DFT results

When NaAgPbCdCl6 (R3) is calculated with GGA-PBEsol, the enthalpy of formation is -1.14 eV per atom.

When Ga4InMgS8 (F-43m, #216) is calculated with GGA-PBEsol, the enthalpy of formation is -0.70 eV per atom.

When Sn2PtLaSi (I4mm, #107) is calculated with HISS (remark: without LO-TO splitting), the highest-frequency Γ mode without LO–TO splitting is 386 cm⁻¹.

We ran LDA+SOC on Cu3Rh2Pt (P3m1) and found that its density of states within about 0.2 eV of the Fermi energy is 1.164 states/eV per atom.

We ran MACE-MPA-0 (machine-learned potential) on Cd4SSe2Te (R3m, #160) (-2% biaxial strain in the (10-10) plane) and found that its lowest optical-branch frequency at the BZ center (negative for an imaginary mode) is 23.75 cm⁻¹.

We ran optB88-vdW on MoVTe4 (P-6m2) (-4.5% uniaxial strain along [1-100]) and found that its largest on-site spin moment is 0.940 μ_B.

When RbMgZnBO3Br2 (R3) is calculated with GGA-PBEsol (remark: without LO-TO splitting), the highest-frequency Γ mode without LO–TO splitting is 1248 cm⁻¹.

We ran HSE on NbAuAl (P-6m2) (remark: doubtful: it includes the strain energy of another functional's geometry) and found that its enthalpy of formation is -0.29 eV per atom.